Simulation summary

The reaction Ge-Se + HCl → Ge-Cl + H-Se of one molecule with one Ge-Se bond in GeSe in the amorphous state (at one 2.4 Å bond picked as typical, with the attacked Ge bonded to 2 Se and 2 Ge, and the leaving Se to 2 Ge at an angle of 96° to the bond, at the transition state) was studied in r2SCAN+rVV10 (remark: a learned potential made the glass; other bonds change too; the highest of 2 saddles; the attacked bond doesn't fully break), where its r(Ge_attacked–Se_leaving) equals 2.64 Å, its separation between the Ge under attack and the incoming molecule's Cl equals 2.82 Å, its Cl(molecule)–H(transferred) distance equals 2.40 Å and its leaving Se–transferred H separation equals 1.48 Å.